Computed values

With HSE06 on r2SCAN geometries, we obtain for an O atom (bonded to 1 In and 2 Ga; 3.54 Å from the defect) at interstitial H (charge -1; as a hydroxyl; nearest metals Ga at 2.5 Å, Ga at 2.6 Å, Ga at 2.8 Å, Ga at 3.0 Å and Ga at 3.2 Å) in a-In-Ga-O (cation ratio In:Ga = 1:5) (remark: such values missed their lab check; a learned potential made the glass; metals trap two of the electrons, and in HSE06 such forms are almost never as stable as charge +1; includes a lasting rearrangement of the glass) an oxygen-17 quadrupolar coupling C_Q of 6.22 MHz. Calculations on an In atom (bonded to 6 O; 3.06 Å from the defect) at interstitial H (charge -1; as a hydroxyl; nearest metals Ga at 2.5 Å, In at 2.7 Å, Ga at 2.8 Å, Ga at 3.0 Å and In at 3.1 Å) in a-In-Ga-O (cation ratio In:Ga = 1:2) with r²SCAN (remark: not checked against measurements; a learned potential made the glass; metals trap two of the electrons, and in HSE06 such forms are almost never as stable as charge +1; without the cell's charged background, about 0.2 eV higher per unit of positive charge; with the core hole its sign may differ) yield an initial-state chemical shift of the In 1s binding energy from its mean in the defect-free film of -0.25 eV and an initial-state In 1s core-level binding energy shift relative to the same atom in the defect-free structure of 0.14 eV. With PBE0-D3(BJ)/SMD//B3LYP-D4, we obtain for the aqueous-phase oxidation of Ge(SiH3)(OH)F-SiH3 (a cluster representing SiGe) at the Ge-Si bond by the HO2⁻ ion (3 further explicit waters, etchant at 1 mol/L, multistep oxidation) (remark: this method missed its lab check; ωB97M-V's barriers for Ge and SiGe are far above those from measured etch rates) a maximum Gibbs energy rise from the reactants or any on- or off-path minimum to a later transition state at 25 °C of 38.3 kJ mol⁻¹ and a log₁₀(k_TST/s⁻¹) per bond (25 °C, [etchant] = 1 M) of 6.1. Calculations on Si on Al's site in θ-Al2O3 (space group C2/m) (charge 0, spin 1/2, on the Al site with 4 O at a mean 1.77 Å, about C1 symmetry, nucleus: O with 1 Si at 1.69 Å and 2 Al at 1.88 to 1.92 Å, 1.69 Å from the atom with the most spin) with r2SCAN on HSE06 geometries (remark: this charge is never the stable one; in a test radical the isotropic part was over 25% off the all-electron value) yield a ¹⁷O Fermi contact term of -120 MHz and a ¹⁷O dipolar hyperfine coupling T (A∥ = a_iso + 2T) of -9.47 MHz. With HSE, we obtain for an O atom (bonded to 1 B at 1.35 Å and 1 Si at 1.60 Å with an angle of 151°; bonded to the added B; 4.2 Å into the amorphous SiO2 from the interface) at a Si dangling bond (backed by three O) with B in place of the Si (charge 0; 4.1 Å into the amorphous SiO2 from the interface) in a stack of SiO2 on Si0.75Ge0.25(110) biaxially strained to the Si lattice constant (remark: one small model of the interface) a ground-state IAO charge of O of -0.71 e. Calculations on Ta replacing Al in AlN (charge +1, spin 1/2, about Cs symmetry, nucleus: Al with 4 N at 1.86 to 1.93 Å, 2.99 Å from the atom with the most spin, mean of 2 alike) with HSE (remark: the isotropic part lacks core polarization) yield an isotropic ²⁷Al HFCC of 7.40 MHz and a ²⁷Al dipolar hyperfine coupling b (A∥ = a_iso + 2b) of 0.47 MHz. With r²SCAN, we obtain for a Ga atom (neighbours O at 1.91, 1.93, 1.95 and 2.05 Å; H at 1.59 Å; nearest metal Ga at 3.00 Å; 1.59 Å from the defect) at an O vacancy holding one H (charge -1; as H on metal; the missing O was bonded to 1 In, 1 Ga and 1 Zn; nearest metals Zn at 1.5 Å, Ga at 1.8 Å, In at 2.0 Å, Ga at 2.7 Å and Zn at 3.5 Å) in amorphous mixed oxide of indium, gallium and zinc in the atomic proportions 2:1:1 (remark: not checked against measurements; a learned potential made the glass; the structure isn't a minimum in HSE06; it may ionize in a larger cell; metals trap two of the electrons, and in HSE06 such forms are almost never as stable as charge +1; without the cell's charged background, about 0.2 eV higher per unit of positive charge; with the core hole its sign may differ) an initial-state chemical shift of the Ga 1s binding energy from its mean in the defect-free film of -0.35 eV and an initial-state Ga 1s core-level binding energy shift relative to the same atom in the defect-free structure of -0.77 eV. With r2SCAN with a full core hole, we obtain for an O atom (neighbours Zn at 1.93 Å (which has 4 O), In at 2.11 Å (6 O), In at 2.15 Å (5 O), In at 2.53 Å (4 O); 3.1 Å from the defect) at an O vacancy (charge 0; the missing O was bonded to 4 In; nearest metals In at 1.8 Å, In at 2.1 Å, In at 2.2 Å, In at 2.8 Å and In at 3.5 Å) in amorphous mixed oxide of indium, gallium and zinc in the atomic proportions 4:1:1 (1 eV broadening, energy scale calibrated to ZnO's measured peak) (remark: not checked against measurements; a learned potential made the glass; includes a lasting rearrangement of the glass) an O K-edge XAS peak cross-section (1st of 4 peaks) of 0.99 Mb, an O K-edge XANES peak height (absolute cross section, 2nd of 4 peaks) of 0.71 Mb, an O K-edge XANES peak cross-section (peak 3 of 4) of 0.63 Mb and an O K-edge XAS peak cross-section (peak 4 of 4) of 0.38 Mb. With PBE0-D3(BJ)//ωB97X-D3(BJ), we obtain for the gas-phase ion-pair formation e⁻ + InCl(NMe2)2 → InCl(NMe2)⁻ + NMe2⁺ (rearranged) + e⁻ (remark: not checked against measurements) a thermochemical reaction threshold ΔE(0 K) of 5.48 eV. With DD-PBE0 on HSE06 geometries, we obtain for the C-C pair (C_N–C_N) in sinoite (Si2N2O) (charge -1, spin 1/2, about C1 symmetry) a total spin population on the C atoms of 0.85 electrons, a total spin population on the N atoms of 0.05 electrons, a total spin population on the O atoms of 0.04 electrons and a total spin population on the Si atoms of 0.06 electrons. Calculations on the reaction 1/2 O2(g) → O(surface) on 3.1 O per nm² adsorbed on Ge(100)-(2×1) with both atoms of every dimer singly capped by Cl (1.28 nm² cell) with HSE06//r2SCAN+rVV10 (remark: r2SCAN+rVV10 missed its lab check on metals; a rebuilt layer, which a real surface needn't reach) yield a coverage-averaged reaction energy, 0 → this coverage of -2.21 eV and a mean differential reaction energy over the coverage step from 1.6 per nm² to this coverage of -2.10 eV. With HSE06 ΔSCF on r2SCAN+rVV10 geometries, we obtain for a C atom (in a molecule with no bond to the surface; bonded to 2 H and 2 C; one of 2 alike) of intact adsorbed BuOH on amorphous SiO2 with 4.1 OH per nm² (coverage 0.69 per nm²) (remark: not checked against measurements; one small patch, and a learned potential made the glass; the surface is metastable, as it has a lower form) a core-level C 1s binding-energy shift (relative to C bonded to 2 H and 2 C in gaseous BuOH, a mean over 2 such atoms) of -0.74 eV. Calculations on a 2-atom In cluster on bare WC(0001), ending in W (unreacted with the surface) with r2SCAN+rVV10 (remark: this method missed its lab check) yield an E(heaped or upright) − E(flat-lying) of 1.67 eV. With RPBE//r2SCAN+rVV10, we obtain for the ligand transfer F* + GaCl3 → Cl* + GaFCl2, which hands Cl to a top Al atom (originally bonded to 5 F) on α-AlF3(01-12) at the pentacoordinated surface site (1.92 nm² cell) (remark: not checked against measurements) an energy of the most stable bound state found, relative to the separated reactants of -0.28 eV. With HSE06 ΔSCF, we obtain for a Si atom (bonded to 4 N at 1.69 to 1.89 Å; 2.8 Å from the defect's centre; 0.9 Å into the amorphous Si2N2O from the interface) at an N vacancy (charge +1; 3.2 Å into the amorphous Si2N2O from the interface) in a stack of Si(001) with an overlayer of Si2N2O (remark: atoms' shifts narrowly missed their lab check; one small model of the interface; the frozen core made Si's shifts 12% too large in test molecules; includes this model's interface dipole) a binding-energy shift of the Si 2p photoemission line from its mean position in the defect-free Si interior of 3.19 eV. Calculations on the reaction H2O → OH* + H* (dissociative adsorption) on O(2×1)/W(110) (θ = 0.50 ML, threefold hollow) (1.13 nm² cell) with r2SCAN+rVV10 yield a TS bond length of the H–O bond that is cleaved of 1.19 angstrom and a lower limit of the transition-state imaginary frequency of 819 cm⁻¹.